Formula, Symmetry, System, Functional, Remark, Result
CoW₅, No. 65, -, HSE06, -, mean density of states in a window of roughly ±0.2 eV centred on E_F 0.379 states/eV per atom; DOS spin polarization near E_F 18.89 %; largest local spin magnetic moment μ_spin 2.075 μB
β-tungsten monoboride, -, +0.8% uniaxial deformation along [010], LDA, -, mean density of states in a window of roughly ±0.2 eV centred on E_F 0.414 states/eV per atom; average Fermi velocity 6.456 10⁵ m/s
BiTiZr₂, No. 63, -2.25% uniaxial deformation along [001], WC, -, mean density of states in a window of roughly ±0.2 eV centred on E_F 1.099 states/eV per atom
AlNiCo₂, No. 225, -0.8% uniaxial deformation along [111], PBEsol, -, "mean density of states in a window of roughly ±0.2 eV centred on E_F 0.990 states/eV per atom; average Fermi velocity 2.115 10⁵ m/s; DOS spin polarization near E_F -53.14 %; largest local spin magnetic moment μ_spin 0.966 μB; MAE (positive for easy axis) -0.002 meV per atom; volumetric magnetocrystalline anisotropy K_mc (positive for easy axis, negative for easy plane) -0.036 MJ/m³"
Pb₂Ge₃C, No. 156, same cell size and shape as Sn₂Ge₃C, r²SCAN, -, mean density of states in a window of roughly ±0.2 eV centred on E_F 0.150 states/eV per atom
BiBa₃O, No. 221, +2% (111) biaxial strain, r²SCAN, -, mean density of states in a window of roughly ±0.2 eV centred on E_F 0.538 states/eV per atom; total energy per atom referenced to zero strain 5.407 meV per atom; ⟨σ_∥⟩ (tension positive) 1.424 GPa
HfTi4N5, I4/mmm, +1.5% uniaxial strain along [110], HSE06, -, mean density of states in a window of roughly ±0.2 eV centred on E_F 0.337 states/eV per atom; total energy per atom referenced to zero strain 3.672 meV per atom; uniaxial tensile stress (negative in compression) 7.391 GPa
CuGePS, No. 160, sheared by +3% between the [0001] and [11̄00] axes, r²SCAN, -, mean density of states in a window of roughly ±0.2 eV centred on E_F 0.041 states/eV per atom; total energy per atom referenced to zero strain 2.275 meV per atom; tangential stress 1.289 GPa
carbon ditelluride, No. 64, at 3 gigapascals, mBEEF, -, mean density of states in a window of roughly ±0.2 eV centred on E_F 0.102 states/eV per atom
Ga2GeN, P63/mmc, at 9 GPa, PBEsol, -, mean density of states in a window of roughly ±0.2 eV centred on E_F 0.320 states/eV per atom
Ba₂C₂I, No. 15, -, optB86b-vdW, -, mean density of states in a window of roughly ±0.2 eV centred on E_F 0.464 states/eV per atom
Cu₂Se₃, No. 71, -, r2SCAN+SOC, -, mean density of states in a window of roughly ±0.2 eV centred on E_F 0.343 states/eV per atom
Cu₃V, No. 194, -, r²SCAN, -, mean density of states in a window of roughly ±0.2 eV centred on E_F 0.895 states/eV per atom; largest local spin magnetic moment μ_spin 2.221 μB
Hf₂Cr₂C₃, No. 160, +1% (101̄0) biaxial strain, TASK, "doubtful: the average over energy may be far from the value at the Fermi level itself, and can even change the other way", mean density of states in a window of roughly ±0.2 eV centred on E_F 0.217 states/eV per atom
NiCo₂Fe, No. 119, +1.6% (001) biaxial strain, HSE06, -, mean density of states in a window of roughly ±0.2 eV centred on E_F 0.305 states/eV per atom; DOS spin polarization near E_F -34.08 %; largest local spin magnetic moment μ_spin 3.270 μB
Mn₈Ge, No. 139, +1.6% (001) biaxial strain, WC, -, mean density of states in a window of roughly ±0.2 eV centred on E_F 1.196 states/eV per atom